Simulation summary

| Compound | Symmetry | Case | Theory | Remark | Result |
|---|---|---|---|---|---|
| Ti8ON3 | C2/m | interstitial Cl | r2SCAN | with the framework broken | single-atom chlorine binding energy in the host -0.28 eV |
| NiPdSi2 | P21/m, no. 11 | point defect Cl_i | r2SCAN | with one Si atom pushed out of its site, with the framework broken | single-atom chlorine binding energy in the host -2.63 eV |
| Zr4GaC2 | Cmcm | interstitial Cl | r2SCAN | - | single-atom chlorine binding energy in the host -1.59 eV; effective volume of one added chlorine atom 14.8 Å³; Δμ_tot of the cell upon incorporation of a single Cl atom 0.00 μB |
| BaNb7O9 | P4/mmm, no. 123 | point defect Cl_i | r2SCAN | - | single-atom chlorine binding energy in the host -2.97 eV; effective volume of one added chlorine atom 11.6 Å³; Δμ_tot of the cell upon incorporation of a single Cl atom 0.00 μB |
| Zr8CO3 | C2/m, no. 12 | point defect Cl_i | r2SCAN | with one O atom pushed out of its site, with the framework broken | single-atom chlorine binding energy in the host 0.94 eV |
| BiInO4 | Cmmm, no. 65 | point defect Cl_i | r2SCAN | - | single-atom chlorine binding energy in the host -2.75 eV; effective volume of one added chlorine atom 21.5 Å³; Δμ_tot of the cell upon incorporation of a single Cl atom 0.00 μB |
| Ti5TaC3 | C2/m | interstitial Cl | r2SCAN | - | single-atom chlorine binding energy in the host -0.38 eV; effective volume of one added chlorine atom 9.5 Å³; Δμ_tot of the cell upon incorporation of a single Cl atom 0.00 μB |
| HfTa2N | P4/nmm, no. 129 | point defect Cl_i | r2SCAN | with one N atom pushed out of its site, sensitive to the k-mesh, with the framework broken | single-atom chlorine binding energy in the host -0.80 eV |
| Sc5Ni4Si6 | Immm, no. 71 | point defect Cl_i | r2SCAN | - | single-atom chlorine binding energy in the host -0.61 eV; effective volume of one added chlorine atom 22.3 Å³; Δμ_tot of the cell upon incorporation of a single Cl atom 0.00 μB |
| B1 chromium nitride | - | point defect Cl_i | r2SCAN | - | single-atom chlorine binding energy in the host -10.95 eV; effective volume of one added chlorine atom 26.2 Å³; Δμ_tot of the cell upon incorporation of a single Cl atom 0.17 μB |
| Sc4Bi3Te | Cmmm, no. 65 | point defect Cl_i | r2SCAN+rVV10 | sensitive to the k-mesh | single-atom chlorine binding energy in the host -0.30 eV |
| Zr3InN | Cmcm, no. 63 | point defect Cl_i | r2SCAN | - | single-atom chlorine binding energy in the host -1.04 eV; effective volume of one added chlorine atom 19.8 Å³; Δμ_tot of the cell upon incorporation of a single Cl atom 0.00 μB |
| GaTi8N4 | I4/m, no. 87 | point defect Cl_i | r2SCAN | - | single-atom chlorine binding energy in the host -1.30 eV; effective volume of one added chlorine atom 18.4 Å³; Δμ_tot of the cell upon incorporation of a single Cl atom 0.00 μB |
| orthorhombic dicobalt silicide | - | point defect Cl_i | r2SCAN | with the framework broken | single-atom chlorine binding energy in the host -5.63 eV |
| Mg3BN3 | P63/mmc | interstitial Cl | r2SCAN | may include the filling of a band | single-atom chlorine binding energy in the host -2.06 eV |
| Co3Ni2 | R-3m, no. 166 | point defect Cl_i | r2SCAN | - | single-atom chlorine binding energy in the host -4.37 eV; effective volume of one added chlorine atom 20.7 Å³; Δμ_tot of the cell upon incorporation of a single Cl atom -0.03 μB |